First-principles data

cyclo[CH$_2$CH$_2$CH$_2$CH$_2$CHCH] adsorbed on Mo/Si-terminated tetragonal MoSi$_2$(110)
functional: optB88-vdW//rev-vdW-DF2
remark: the same calculation in rev-vdW-DF2 missed its lab check
adsorption energy ΔE$_{ads}$ (exothermic negative): -1.29 eV
formation energy with CH$_4$(g) and H$_2$(g) as reference states: 3.92 eV

Mg segregant at the Ta-terminated Rh(111)/WC-type TaN(0001) coincidence interface, 1 solute per 1.00 nm², 16:13 surface unit cell match, twist angle 13.9°, TaN strain 1.5% and 1.5%
functional: RPBE
remark: the same calculation in r2SCAN missed its lab check; an idealized interface, with no sites tried inside the TaN; the conductor would break within itself first
Rice-Wang strengthening energy per solute atom (positive = strengthening, negative = embrittling), solute remaining on the Rh surface: -0.49 eV

lone W adatom on the Ir-alloyed Mo(110) surface, with Ir in 25% of top-layer sites
functional: r²SCAN+rVV10
remark: the added element's arrangement is assumed
d$_{min}$(adatom–Mo) at the saddle point of the lowest-energy hopping path: 2.31 angstrom
height h at the TS of the most favorable hop, above the top atom of the clean surface: 1.75 angstrom
Bader partial charge at the lowest-barrier hop's transition state: -0.04 e
magnitude of the Hirshfeld atomic spin population N↑ − N↓ of the adatom at the easiest hop's saddle point: 0.00 μB

isolated slab with 6 metal-atom layers built from bulk P42/nmc ZrO$_2$ in the (110) orientation, hkl in the 3.6 × 3.6 × 5.2 Å cell setting, 1 HCl/26 Å² adsorbed on each face
functional: LDA on r²SCAN+rVV10 geometries
remark: not checked against measurements; it may have no barrier to the lower form; sensitive to the arrangement of H; only metastable
absolute value of the vacuum-level discontinuity across the film: 0.12 eV

amorphous oxide of Ga and Zn in the atomic ratio 5:1, O atom (bonded to 3 Ga; to 2 Ga and 1 Zn without the defect; 2.50 Å from the defect) at interstitial H (charge -1; as H on metal; nearest metals Zn at 1.7 Å, Ga at 1.7 Å, Ga at 2.6 Å, Ga at 2.6 Å and Ga at 3.3 Å)
functional: r²SCAN
remark: such values missed their lab check; a learned potential made the glass; usually not the lowest form at this charge; the sign means little, as η is near 1
¹⁷O C_Q: -3.57 MHz
η$_Q$: 0.94

magnesia in Fm-3m, defect pair of an aluminum-on-magnesium substitution and a hydrogen interstitial, charge +1, spin 1/2, about Cs symmetry, nucleus: O with 1 Al at 1.89 Å, 1 H at 1.98 Å and 5 Mg at 2.07 to 2.43 Å, 1.98 Å from the atom with the most spin
functional: r²SCAN on HSE06 geometries
remark: this charge is never the stable one; in a test radical the isotropic part was over 25% off the all-electron value
isotropic hyperfine parameter a for ¹⁷O: -91.2 MHz
anisotropic ¹⁷O hyperfine coupling constant b (A∥ = a + 2b): -17.1 MHz

amorphous In-Ga-Zn-O (In:Ga:Zn = 2:1:2), In atom (neighbours O at 2.02, 2.11, 2.14 and 2.23 Å; nearest metal Ga at 2.95 Å; 2.4 Å from the defect) at an O vacancy (charge +2; the missing O was bonded to 2 In and 1 Ga; nearest metals Ga at 2.0 Å, In at 2.4 Å, In at 2.4 Å, Zn at 3.1 Å and Ga at 3.3 Å)
functional: r²SCAN
remark: such values missed their lab check, which had only other elements; a learned potential made the glass
quadrupole coupling constant C_Q of ¹¹⁵In: -307 MHz
η$_Q$: 0.44

hexagonal lanthanum(III) oxide in P-3m1, defect pair of a silicon-on-lanthanum substitution and a hydrogen interstitial, charge +1, spin 1/2, about C1 symmetry, nucleus: O with 4 La at 2.32 to 2.43 Å, 4.6 Å from the atom with the most spin
functional: PBEsol on HSE06 geometries
remark: this charge is never the stable one; probably depends on the cell's size
isotropic hyperfine parameter a for ¹⁷O: -0.26 MHz
anisotropic ¹⁷O hyperfine coupling constant b (A∥ = a + 2b): -3.24 MHz
nuclear quadrupole coupling constant of ¹⁷O: 0.84 MHz
net unpaired spin inside the atomic Voronoi polyhedron: 0.068 electrons

amorphous oxide of In and Zn in the atomic ratio 5:1, In atom (bonded to 5 O; 3.70 Å from the defect) at an O vacancy (charge +2; the missing O was bonded to 3 In; nearest metals In at 1.9 Å, In at 2.0 Å, In at 2.2 Å, In at 3.7 Å and In at 3.9 Å)
functional: r²SCAN
remark: not checked against measurements; a learned potential made the glass; without the cell's charged background, about 0.2 eV higher per unit of positive charge; with the core hole its sign may differ
initial-state ΔBE(In 1s) vs. the In mean in the defect-free film: 0.33 eV
initial-state In 1s core-level binding energy shift relative to the same atom in the defect-free structure: 0.15 eV

substitutional Ag at the Si site 2.6 Å below the Si/Ti-terminated Ti$_5$Si$_3$(0001) surface
functional: r²SCAN+rVV10 on rescaled rev-vdW-DF2 geometries
remark: the same calculation in rev-vdW-DF2 missed its lab check on pure metals; the slab may have a lower magnetic state
substitution energy E$_{sub}$ (Ag on the Si site, elemental solid reference states): 2.76 eV
E$_{seg}$ (vs. equivalent site 5.1 Å deep, negative when this site is preferred): -0.21 eV

monoclinic hafnium dioxide, defect pair of a barium-on-hafnium substitution and a tin-on-hafnium substitution, charge -1, spin 1/2, about C1 symmetry, nucleus: Sn with 6 O at 1.99 to 2.15 Å, part of the defect, 2.91 Å from the atom with the most spin
functional: DD-PBE0 on HSE06 geometries
remark: the isotropic part lacks core polarization
isotropic component of the tin-119 hyperfine tensor: 106 MHz
anisotropic ¹¹⁹Sn hyperfine coupling constant b (A∥ = a + 2b): 4.31 MHz

ZrCp(NMe2)3 adsorbed on bare bixbyite In2O3(111), molecularly adsorbed at 0.56 per nm²
functional: r²SCAN+rVV10
substrate deformation energy E$_{def}$,sub: 0.55 eV
energy cost of distorting the adsorbate from its free geometry to its adsorbed geometry: 1.66 eV
interaction energy of the deformed adsorbate and surface: -5.12 eV
change in nonlocal dispersion energy on adsorption: -1.12 eV

silicon-I, defect pair of substitutional germanium and a nitrogen interstitial, spin magnetic moments of 1 and 0 μB in charge states 0 and -1, respectively, metastable in charge state 0
functional: HISS
remark: such values missed their lab check
spectral width of the emission at T = 0 K (e⁻ capture, initial q = 0): 0.12 eV
PL band width W(0 K) for hole capture by the -1 state: 0.06 eV

cobalt monosilicide in P2$_1$3, sulfur interstitial, p(H$_2$S) = p(H$_2$) = 1 bar, assuming no compound formation
functional: PBEsol on rescaled r²SCAN geometries
remark: not checked against measurements; the small cell strains the interstitial, raising its energy
log₁₀ c$_{eq}$ (dissolved S atoms per host atom, T = 100 °C): -92.6
log₁₀ c$_{eq}$ (dissolved S atoms per host atom, T = 400 °C): -52.6
log₁₀ c$_{eq}$ (dissolved S atoms per host atom, T = 800 °C): -33.9

Si-N cleavage reaction in silicon nitride wet etching by aqueous OH⁻ (model cluster Si(OH)$_3$-NHSiH$_3$), no extra explicit waters, [etchant] = 1 mol/L, by an associative mechanism
functional: ωB97M-V/SMD//B3LYP-D4
remark: this method missed its lab check; with so few waters the barrier may be far off; ωB97M-V's Si-N barriers are far below those from measured etch rates
overall free-energy barrier ΔG‡ (25 °C, largest climb from the reactants or any earlier minimum): 70.1 kJ mol⁻¹
log₁₀(k$_{TST}$/s⁻¹) per bond (25 °C, [etchant] = 1 M): 0.5
Eyring log(k$_2$/M⁻¹ s⁻¹) per bond at 25 °C and infinite dilution: 9.4

amorphous In-Ga-Zn-O (In:Ga:Zn = 5:1:6), O atom (bonded to 3 In and 1 Ga at 1.83 to 2.65 Å), no defects, quench #5
functional: LAK on r²SCAN geometries
remark: such values missed their lab check; a learned potential made the glass
¹⁷O C_Q: 3.27 MHz

amorphous In-Ga-Zn oxide (In:Ga:Zn = 2:1:1), In atom (bonded to 5 O; 2.99 Å from the defect) at interstitial H (charge -1; as a hydroxyl; nearest metals Zn at 2.6 Å, In at 2.7 Å, In at 3.0 Å, In at 3.1 Å and In at 3.1 Å)
functional: r²SCAN
remark: such values missed their lab check, which had only other elements; a learned potential made the glass; metals trap two of the electrons, and in HSE06 such forms are almost never as stable as charge +1; includes a lasting rearrangement of the glass
quadrupole coupling constant C_Q of ¹¹⁵In: 141 MHz
η$_Q$: 0.76

anatase titania in I4$_1$/amd, zinc-on-titanium substitution, M$_{tot}$ = 2 μ_B at q = +2, M$_{tot}$ = 1 μ_B at q = +1
functional: HSE
remark: the same atoms are lower as another defect; the host also self-traps holes; such energies were too low in their lab check
vertical valence-band-to-defect transition energy, initial charge +2: 2.03 eV

amorphous In-Ga-Zn oxide (In:Ga:Zn = 2:3:1), Ga atom (bonded to 4 O; 3.98 Å from the defect) at interstitial H (charge -1; as H on metal; nearest metals In at 1.7 Å, Zn at 2.7 Å, Zn at 2.9 Å, Ga at 3.3 Å and Ga at 3.8 Å)
functional: r²SCAN
remark: not checked against measurements; a learned potential made the glass; usually not the lowest form at this charge; includes a lasting rearrangement of the glass; without the cell's charged background, about 0.2 eV higher per unit of positive charge; with the core hole its sign may differ
initial-state ΔBE(Ga 1s) vs. the Ga mean in the defect-free film: 0.06 eV
initial-state Ga 1s core-level binding energy shift relative to the same atom in the defect-free structure: -0.01 eV

bulk ZrF$_4$ crystal in C2/c, etch reaction ZrF4(s) + CH3COOH(g) → ZrF3(CH3COO)(g) + HF(g)
functional: RPBE//r²SCAN+rVV10
remark: only r2SCAN+rVV10 has a lab check's verdict
ΔE$_{overall}$ per atom removed: 0.71 eV

TiN(111) capped by a complete NH layer occupying the next N layer's sites, reaction N-H* + TiBr4 → N-TiBr3* + HBr (first ligand exchange), 0.93 nm² simulation cell
functional: RPBE//r²SCAN+rVV10
remark: r2SCAN+rVV10 missed its lab check on barriers; a higher saddle may lie on the way; a lower path may exist; the path ends above the lowest product, and the step's own rise may be far lower
energetic span of the reaction path, desorption included (largest rise from any state to a later one): 1.57 eV

wurtzite zinc(II) oxide, defect pair of a copper-on-zinc substitution and a sulfur-on-oxygen substitution, charge-state-specific ground-state geometry
functional: HSE
remark: not checked against measurements
(+1/0) charge transition level above the VBM at -1.5% hydrostatic volume change: 0.494 eV
defect level E(+1/0) − E$_v$ in the most stable orientation, uniaxially stressed along [100] to +1% strain: 0.503 eV

ordered In$_{0.25}$Al$_{0.75}$As in P-43m, niobium-on-aluminum substitution, atomically ordered alloy, each species in equilibrium with its pure elemental phase
functional: HSE
remark: a hybrid suits this metal reservoir poorly; not checked against measurements
formation energy (E$_F$ = E$_g$/2): 2.01 eV
stable charge state q at midgap E$_F$: 0.00 e
ΔE$_f$(q = +2) with the Fermi energy at the VBM: 1.24 eV
ΔE$_f$(q = +1) with the Fermi energy at the VBM: 1.29 eV
ΔE$_f$(q = 0) with the Fermi energy at the VBM: 2.01 eV
ΔE$_f$(q = -1) with the Fermi energy at the VBM: 4.03 eV

amorphous oxide of In and Ga in the atomic ratio 1:2, O atom (neighbours Ga at 1.89 Å (which has 6 O), In at 2.06 Å (5 O), In at 2.11 Å (5 O)), quenched structure 3, no defects, broadening of 1 eV, energy axis shifted so the ZnO peak matches experiment
functional: r²SCAN with a full core hole
remark: not checked against measurements; a learned potential made the glass
O K-edge absorption intensity at the top of peak 1 of 3 (as a cross section): 0.93 Mb
σ$_{peak}$ (O K-edge, 2nd of 3 peaks): 0.78 Mb
oxygen K-edge X-ray absorption cross section at peak 3 of 3: 0.95 Mb